Simulation summary

formula	case	method	remark	result
a-In–Ga–Zn–O with cation ratio In:Ga:Zn = 2:3:1	O atom (neighbours Ga at 1.81 Å (which has 4 O), In at 2.14 Å (5 O), In at 2.17 Å (4 O); 3.38 Å from the defect) at an O vacancy (charge 0; the missing O was bonded to 3 In; nearest metals In at 1.8 Å, In at 2.0 Å, In at 2.5 Å, Zn at 3.4 Å and Ga at 3.5 Å), 1 eV broadening, energy scale calibrated to ZnO's measured peak	r²SCAN with a full core hole	such values missed their lab check; a learned potential made the glass	leading-edge position of the O K-edge XAS at σ_abs = 0.25 Mb 531.43 eV; centre of gravity of the oxygen K-edge X-ray absorption spectrum over 528–548 eV 538.94 eV; energy of the 1st of 3 peaks in the oxygen K-edge X-ray absorption spectrum 535.7 eV; O K-edge XAS peak position (peak 2 of 3) 537.6 eV; position of the 3rd of 3 oxygen K-edge X-ray absorption peaks 545.2 eV
amorphous indium zinc oxide with an atomic In:Zn ratio of 1:2	O atom (of a hydroxyl; neighbours Zn at 1.88 Å (which has 4 O), In at 2.13 Å (5 O); H at 1.016 Å; 1.02 Å from the defect) at interstitial H (charge +1; as a hydroxyl; nearest metals Zn at 2.3 Å, In at 2.7 Å, Zn at 2.8 Å, In at 2.9 Å and Zn at 3.0 Å), 1 eV broadening, energy scale calibrated to ZnO's measured peak	r²SCAN with half a core hole	such values missed their lab check; a learned potential made the glass; includes a lasting rearrangement of the glass	leading-edge position of the O K-edge XAS at σ_abs = 0.25 Mb 532.62 eV; centre of gravity of the oxygen K-edge X-ray absorption spectrum over 528–548 eV 540.20 eV; energy of the 1st of 3 peaks in the oxygen K-edge X-ray absorption spectrum 534.8 eV; O K-edge XAS peak position (peak 2 of 3) 541.0 eV; position of the 3rd of 3 oxygen K-edge X-ray absorption peaks 545.3 eV
a-In–Ga–Zn–O with cation ratio In:Ga:Zn = 2:1:1	O atom (neighbours Ga at 1.81 Å (which has 4 O), Zn at 1.95 Å (4 O), In at 2.04 Å (5 O)), defect-free, quenched sample 5, 1 eV broadening, energy scale calibrated to ZnO's measured peak	r²SCAN with a full core hole	such values missed their lab check; a learned potential made the glass	leading-edge position of the O K-edge XAS at σ_abs = 0.25 Mb 531.66 eV; centre of gravity of the oxygen K-edge X-ray absorption spectrum over 528–548 eV 538.79 eV; energy of the 1st of 4 peaks in the oxygen K-edge X-ray absorption spectrum 534.3 eV; O K-edge XAS peak position (peak 2 of 4) 536.1 eV; position of the 3rd of 4 oxygen K-edge X-ray absorption peaks 539.1 eV; X-ray absorption peak energy E_p (O K edge, 4th of 4 peaks) 542.6 eV
amorphous gallium zinc oxide with an atomic Ga:Zn ratio of 1:5	O atom (of a hydroxyl; neighbours Zn at 2.02 Å (which has 4 O), Zn at 2.06 Å (5 O), Zn at 2.06 Å (4 O); H at 0.975 Å; 0.97 Å from the defect) at interstitial H (charge +1; as a hydroxyl; nearest metals Zn at 2.4 Å, Zn at 2.4 Å, Zn at 2.5 Å, Zn at 2.6 Å and Zn at 2.8 Å), 1 eV broadening, energy scale calibrated to ZnO's measured peak	r²SCAN with half a core hole	such values missed their lab check; a learned potential made the glass; includes a lasting rearrangement of the glass	leading-edge position of the O K-edge XAS at σ_abs = 0.25 Mb 534.05 eV; centre of gravity of the oxygen K-edge X-ray absorption spectrum over 528–548 eV 540.09 eV; energy of the 1st of 2 peaks in the oxygen K-edge X-ray absorption spectrum 539.0 eV; O K-edge XAS peak position (peak 2 of 2) 544.6 eV
amorphous gallium zinc oxide with an atomic Ga:Zn ratio of 5:1	O atom (neighbours Ga at 1.89 Å (which has 4 O), Ga at 1.92 Å (5 O), Ga at 1.94 Å (5 O)), defect-free, quenched sample 7, 1 eV broadening, energy scale calibrated to ZnO's measured peak	r²SCAN with half a core hole	such values missed their lab check; a learned potential made the glass	leading-edge position of the O K-edge XAS at σ_abs = 0.25 Mb 532.81 eV; centre of gravity of the oxygen K-edge X-ray absorption spectrum over 528–548 eV 539.28 eV; energy of the 1st of 3 peaks in the oxygen K-edge X-ray absorption spectrum 534.5 eV; O K-edge XAS peak position (peak 2 of 3) 539.7 eV; position of the 3rd of 3 oxygen K-edge X-ray absorption peaks 545.1 eV
amorphous In-Zn oxide (In:Zn = 5:1)	O atom (neighbours In at 2.17 Å (which has 5 O), In at 2.19 Å (6 O), In at 2.26 Å (5 O), In at 2.28 Å (5 O)), defect-free, quenched sample 1, 1 eV broadening, energy scale calibrated to ZnO's measured peak	r²SCAN with a full core hole	such values missed their lab check; a learned potential made the glass	leading-edge position of the O K-edge XAS at σ_abs = 0.25 Mb 531.34 eV; centre of gravity of the oxygen K-edge X-ray absorption spectrum over 528–548 eV 538.15 eV; energy of the 1st of 4 peaks in the oxygen K-edge X-ray absorption spectrum 532.8 eV; O K-edge XAS peak position (peak 2 of 4) 537.0 eV; position of the 3rd of 4 oxygen K-edge X-ray absorption peaks 539.7 eV; X-ray absorption peak energy E_p (O K edge, 4th of 4 peaks) 543.5 eV
amorphous indium zinc oxide with an atomic In:Zn ratio of 1:5	O atom (neighbours Zn at 1.99 Å (which has 4 O), Zn at 2.00 Å (4 O), Zn at 2.06 Å (4 O), In at 2.08 Å (5 O)), defect-free, quenched sample 3, 1 eV broadening, energy scale calibrated to ZnO's measured peak	r²SCAN with a full core hole	such values missed their lab check; a learned potential made the glass	leading-edge position of the O K-edge XAS at σ_abs = 0.25 Mb 531.70 eV; centre of gravity of the oxygen K-edge X-ray absorption spectrum over 528–548 eV 538.39 eV; energy of the 1st of 3 peaks in the oxygen K-edge X-ray absorption spectrum 534.6 eV; O K-edge XAS peak position (peak 2 of 3) 537.9 eV; position of the 3rd of 3 oxygen K-edge X-ray absorption peaks 546.8 eV
a-In–Ga–Zn–O with cation ratio In:Ga:Zn = 2:2:1	O atom (neighbours Ga at 1.89 Å (which has 5 O), Zn at 2.01 Å (5 O), In at 2.07 Å (6 O), In at 2.15 Å (6 O)), defect-free, quenched sample 5, 1 eV broadening, energy scale calibrated to ZnO's measured peak	LAK with a full core hole on r²SCAN geometries	such values missed their lab check; a learned potential made the glass	leading-edge position of the O K-edge XAS at σ_abs = 0.25 Mb 532.40 eV; centre of gravity of the oxygen K-edge X-ray absorption spectrum over 528–548 eV 539.00 eV; energy of the 1st of 3 peaks in the oxygen K-edge X-ray absorption spectrum 534.3 eV; O K-edge XAS peak position (peak 2 of 3) 539.3 eV; position of the 3rd of 3 oxygen K-edge X-ray absorption peaks 542.5 eV
amorphous form of InGaZnO₄	O atom (of a hydroxyl; neighbours In at 2.10 Å (which has 6 O), In at 2.14 Å (5 O); H at 0.995 Å; 1.0 Å from the defect) at interstitial H (charge +1; as a hydroxyl; nearest metals Zn at 2.6 Å, In at 2.6 Å, Ga at 2.6 Å, In at 2.7 Å and Zn at 2.8 Å), 1 eV broadening, energy scale calibrated to ZnO's measured peak	LAK with a full core hole on r²SCAN geometries	such values missed their lab check; a learned potential made the glass; includes a lasting rearrangement of the glass	leading-edge position of the O K-edge XAS at σ_abs = 0.25 Mb 532.80 eV; centre of gravity of the oxygen K-edge X-ray absorption spectrum over 528–548 eV 539.58 eV; energy of the 1st of 3 peaks in the oxygen K-edge X-ray absorption spectrum 536.2 eV; O K-edge XAS peak position (peak 2 of 3) 539.3 eV; position of the 3rd of 3 oxygen K-edge X-ray absorption peaks 547.1 eV
a-In–Ga–Zn–O with cation ratio In:Ga:Zn = 2:1:2	O atom (neighbours Zn at 1.96 Å (which has 4 O), Zn at 2.09 Å (4 O), In at 2.18 Å (5 O), In at 2.20 Å (5 O)), defect-free, quenched sample 5, 1 eV broadening, energy scale calibrated to ZnO's measured peak	r²SCAN with a full core hole	such values missed their lab check; a learned potential made the glass	leading-edge position of the O K-edge XAS at σ_abs = 0.25 Mb 531.58 eV; centre of gravity of the oxygen K-edge X-ray absorption spectrum over 528–548 eV 538.26 eV; energy of the 1st of 3 peaks in the oxygen K-edge X-ray absorption spectrum 533.6 eV; O K-edge XAS peak position (peak 2 of 3) 535.7 eV; position of the 3rd of 3 oxygen K-edge X-ray absorption peaks 539.3 eV
amorphous indium gallium oxide with an atomic In:Ga ratio of 3:1	O atom (neighbours Ga at 1.89 Å (which has 4 O), Ga at 1.97 Å (4 O), In at 2.23 Å (6 O), In at 2.43 Å (5 O); 3.97 Å from the defect) at an O vacancy (charge +2; the missing O was bonded to 2 In and 2 Ga; nearest metals Ga at 2.0 Å, Ga at 2.1 Å, In at 2.6 Å, In at 2.7 Å and In at 3.6 Å), 1 eV broadening, energy scale calibrated to ZnO's measured peak	r²SCAN with a full core hole	such values missed their lab check; a learned potential made the glass	leading-edge position of the O K-edge XAS at σ_abs = 0.25 Mb 532.60 eV; centre of gravity of the oxygen K-edge X-ray absorption spectrum over 528–548 eV 538.31 eV; energy of the 1st of 2 peaks in the oxygen K-edge X-ray absorption spectrum 534.5 eV; O K-edge XAS peak position (peak 2 of 2) 539.2 eV
amorphous gallium zinc oxide with an atomic Ga:Zn ratio of 1:2	O atom (neighbours Ga at 1.82 Å (which has 4 O), Ga at 1.82 Å (4 O), Zn at 1.93 Å (4 O)), defect-free, quenched sample 6, 1 eV broadening, energy scale calibrated to ZnO's measured peak	r²SCAN with a full core hole	such values missed their lab check; a learned potential made the glass	leading-edge position of the O K-edge XAS at σ_abs = 0.25 Mb 533.03 eV; centre of gravity of the oxygen K-edge X-ray absorption spectrum over 528–548 eV 539.13 eV; energy of the 1st of 2 peaks in the oxygen K-edge X-ray absorption spectrum 534.9 eV; O K-edge XAS peak position (peak 2 of 2) 536.4 eV
amorphous indium gallium oxide with an atomic In:Ga ratio of 2:1	O atom (neighbours Ga at 1.84 Å (which has 4 O), In at 2.06 Å (5 O), In at 2.10 Å (6 O)), defect-free, quenched sample 8, rearranged to a lower form, 1 eV broadening, energy scale calibrated to ZnO's measured peak	r²SCAN with a full core hole	such values missed their lab check; a learned potential made the glass	leading-edge position of the O K-edge XAS at σ_abs = 0.25 Mb 531.80 eV; centre of gravity of the oxygen K-edge X-ray absorption spectrum over 528–548 eV 538.65 eV; energy of the 1st of 3 peaks in the oxygen K-edge X-ray absorption spectrum 533.3 eV; O K-edge XAS peak position (peak 2 of 3) 537.8 eV; position of the 3rd of 3 oxygen K-edge X-ray absorption peaks 543.8 eV
amorphous Ga2O3	O atom (neighbours Ga at 1.92 Å (which has 4 O), Ga at 2.00 Å (4 O), Ga at 2.01 Å (5 O), Ga at 2.34 Å (5 O); 2.07 Å from the defect) at an O vacancy (charge +2; the missing O was bonded to 3 Ga; nearest metals Ga at 1.7 Å, Ga at 2.1 Å, Ga at 2.8 Å, Ga at 3.1 Å and Ga at 3.6 Å), 1 eV broadening, energy scale calibrated to ZnO's measured peak	r²SCAN with half a core hole	such values missed their lab check; a learned potential made the glass; includes a lasting rearrangement of the glass	leading-edge position of the O K-edge XAS at σ_abs = 0.25 Mb 532.68 eV; centre of gravity of the oxygen K-edge X-ray absorption spectrum over 528–548 eV 538.68 eV; energy of the 1st of 2 peaks in the oxygen K-edge X-ray absorption spectrum 534.3 eV; O K-edge XAS peak position (peak 2 of 2) 538.7 eV
amorphous indium zinc oxide with an atomic In:Zn ratio of 2:1	O atom (neighbours Zn at 1.97 Å (which has 4 O), In at 2.20 Å (5 O), In at 2.27 Å (7 O), In at 2.37 Å (6 O); 2.76 Å from the defect) at an O vacancy (charge +2; the missing O was bonded to 3 In; nearest metals In at 2.1 Å, In at 2.6 Å, In at 3.4 Å, In at 3.5 Å and In at 3.5 Å), 1 eV broadening, energy scale calibrated to ZnO's measured peak	LAK with a full core hole on r²SCAN geometries	such values missed their lab check; a learned potential made the glass	leading-edge position of the O K-edge XAS at σ_abs = 0.25 Mb 531.30 eV; centre of gravity of the oxygen K-edge X-ray absorption spectrum over 528–548 eV 537.89 eV; energy of the 1st of 2 peaks in the oxygen K-edge X-ray absorption spectrum 533.3 eV; O K-edge XAS peak position (peak 2 of 2) 537.2 eV
a-In–Ga–Zn–O with cation ratio In:Ga:Zn = 5:1:6	mean spectrum of 8 random O atoms, defect-free, quenched sample 7, 1 eV broadening, energy scale calibrated to ZnO's measured peak	r²SCAN with a full core hole	such values missed their lab check; a learned potential made the glass	leading-edge position of the O K-edge XAS at σ_abs = 0.25 Mb 531.63 eV; centre of gravity of the oxygen K-edge X-ray absorption spectrum over 528–548 eV 538.34 eV; energy of the 1st of 2 peaks in the oxygen K-edge X-ray absorption spectrum 533.8 eV; O K-edge XAS peak position (peak 2 of 2) 537.9 eV
amorphous gallium zinc oxide with an atomic Ga:Zn ratio of 2:1	O atom (neighbours Ga at 1.79 Å (which has 4 O), Ga at 1.82 Å (4 O), Zn at 2.10 Å (5 O); 3.01 Å from the defect) at an O vacancy (charge +2; the missing O was bonded to 3 Ga; nearest metals Ga at 2.0 Å, Ga at 2.5 Å, Ga at 3.1 Å, Ga at 3.5 Å and Ga at 3.5 Å), 1 eV broadening, energy scale calibrated to ZnO's measured peak	r²SCAN with a full core hole	such values missed their lab check; a learned potential made the glass	leading-edge position of the O K-edge XAS at σ_abs = 0.25 Mb 532.24 eV; centre of gravity of the oxygen K-edge X-ray absorption spectrum over 528–548 eV 538.59 eV; energy of the 1st of 3 peaks in the oxygen K-edge X-ray absorption spectrum 534.8 eV; O K-edge XAS peak position (peak 2 of 3) 539.3 eV; position of the 3rd of 3 oxygen K-edge X-ray absorption peaks 545.0 eV
amorphous indium gallium oxide with an atomic In:Ga ratio of 1:5	O atom (neighbours Ga at 1.83 Å (which has 4 O), Ga at 1.86 Å (4 O), In at 2.07 Å (5 O)), defect-free, quenched sample 6, 1 eV broadening, energy scale calibrated to ZnO's measured peak	r²SCAN with half a core hole	such values missed their lab check; a learned potential made the glass	leading-edge position of the O K-edge XAS at σ_abs = 0.25 Mb 532.74 eV; centre of gravity of the oxygen K-edge X-ray absorption spectrum over 528–548 eV 539.19 eV; energy of the 1st of 4 peaks in the oxygen K-edge X-ray absorption spectrum 535.9 eV; O K-edge XAS peak position (peak 2 of 4) 537.6 eV; position of the 3rd of 4 oxygen K-edge X-ray absorption peaks 540.1 eV; X-ray absorption peak energy E_p (O K edge, 4th of 4 peaks) 543.9 eV
a-In–Ga–Zn–O with cation ratio In:Ga:Zn = 4:1:1	O atom (of a hydroxyl; neighbours Ga at 1.93 Å (which has 5 O), In at 2.25 Å (6 O); H at 0.971 Å; 0.97 Å from the defect) at interstitial H (charge +1; as a hydroxyl; nearest metals Ga at 2.3 Å, Ga at 2.6 Å, In at 2.7 Å, Zn at 3.2 Å and In at 3.2 Å), 1 eV broadening, energy scale calibrated to ZnO's measured peak	LAK with a full core hole on r²SCAN geometries	such values missed their lab check; a learned potential made the glass	leading-edge position of the O K-edge XAS at σ_abs = 0.25 Mb 533.76 eV; centre of gravity of the oxygen K-edge X-ray absorption spectrum over 528–548 eV 539.53 eV; energy of the 1st of 2 peaks in the oxygen K-edge X-ray absorption spectrum 535.5 eV; O K-edge XAS peak position (peak 2 of 2) 540.1 eV
a-In–Ga–Zn–O with cation ratio In:Ga:Zn = 3:1:1	mean spectrum of 8 random O atoms, defect-free, quenched sample 7, 1 eV broadening, energy scale calibrated to ZnO's measured peak	r²SCAN with a full core hole	such values missed their lab check; a learned potential made the glass	leading-edge position of the O K-edge XAS at σ_abs = 0.25 Mb 531.84 eV; centre of gravity of the oxygen K-edge X-ray absorption spectrum over 528–548 eV 538.51 eV; photon energy at the only peak of the oxygen K-edge X-ray absorption spectrum 533.9 eV
amorphous In-Ga-Zn oxide (In:Ga:Zn = 1:4:1)	O atom (neighbours Ga at 1.81 Å (which has 4 O), Zn at 1.88 Å (4 O), Zn at 2.05 Å (4 O); 2.63 Å from the defect) at an O vacancy (charge +2; the missing O was bonded to 2 In and 1 Ga; nearest metals In at 2.3 Å, Ga at 2.7 Å, In at 2.8 Å, Ga at 3.1 Å and Ga at 3.3 Å), 1 eV broadening, energy scale calibrated to ZnO's measured peak	r²SCAN with half a core hole	such values missed their lab check; a learned potential made the glass	leading-edge position of the O K-edge XAS at σ_abs = 0.25 Mb 531.70 eV; centre of gravity of the oxygen K-edge X-ray absorption spectrum over 528–548 eV 538.84 eV; energy of the 1st of 3 peaks in the oxygen K-edge X-ray absorption spectrum 534.6 eV; O K-edge XAS peak position (peak 2 of 3) 537.5 eV; position of the 3rd of 3 oxygen K-edge X-ray absorption peaks 545.8 eV
amorphous In-Ga-Zn oxide (In:Ga:Zn = 3:2:1)	hydroxyl's O at interstitial H (charge +1)	r²SCAN with a full core hole	such values missed their lab check; a learned potential made the glass; some sites include a lasting rearrangement of the glass	mean E_onset at the O K edge (8 sites bonded to 2 In + 1 Ga, threshold 0.25 Mb, broadening 1 eV, calibrated to expt. ZnO peak) 533.63 eV; mean E_onset at the O K edge (4 sites bonded to 2 In + 1 Zn, threshold 0.25 Mb, broadening 1 eV, calibrated to expt. ZnO peak) 533.19 eV; mean E_onset at the O K edge (5 sites bonded to 1 In + 1 Ga, threshold 0.25 Mb, broadening 1 eV, calibrated to expt. ZnO peak) 533.58 eV; centroid of the O K-edge X-ray absorption spectrum between 528 and 548 eV, broadened by 1 eV, aligned to the experimental peak of ZnO and averaged over 32 sites 539.38 eV; O K-edge XANES centroid energy (min. of 32 sites, range 528–548 eV, broadening 1 eV, calibrated to the expt. ZnO peak) 538.98 eV; O K-edge absorption centroid (528–548 eV, 1 eV broadening, calibrated to the measured ZnO peak, maximum over 32 sites) 539.97 eV
a-In–Ga–Zn–O with cation ratio In:Ga:Zn = 2:1:3	O atom (of a hydroxyl; neighbours Zn at 2.05 Å (which has 4 O), In at 2.20 Å (6 O), In at 2.50 Å (6 O); H at 0.970 Å; 0.97 Å from the defect) at interstitial H (charge +1; as a hydroxyl; nearest metals Zn at 2.4 Å, In at 2.5 Å, Zn at 2.7 Å, In at 2.7 Å and Ga at 3.0 Å), 1 eV broadening, energy scale calibrated to ZnO's measured peak	r²SCAN with half a core hole	such values missed their lab check; a learned potential made the glass; includes a lasting rearrangement of the glass	leading-edge position of the O K-edge XAS at σ_abs = 0.25 Mb 533.33 eV; centre of gravity of the oxygen K-edge X-ray absorption spectrum over 528–548 eV 539.70 eV; energy of the 1st of 3 peaks in the oxygen K-edge X-ray absorption spectrum 536.2 eV; O K-edge XAS peak position (peak 2 of 3) 537.5 eV; position of the 3rd of 3 oxygen K-edge X-ray absorption peaks 539.5 eV
amorphous gallium zinc oxide with an atomic Ga:Zn ratio of 1:1	O atom (neighbours Ga at 1.87 Å (which has 4 O), Ga at 1.88 Å (4 O), Ga at 2.07 Å (5 O)), defect-free, quenched sample 4, 1 eV broadening, energy scale calibrated to ZnO's measured peak	LAK with a full core hole on r²SCAN geometries	such values missed their lab check; a learned potential made the glass	leading-edge position of the O K-edge XAS at σ_abs = 0.25 Mb 532.83 eV; centre of gravity of the oxygen K-edge X-ray absorption spectrum over 528–548 eV 538.44 eV; photon energy at the only peak of the oxygen K-edge X-ray absorption spectrum 534.9 eV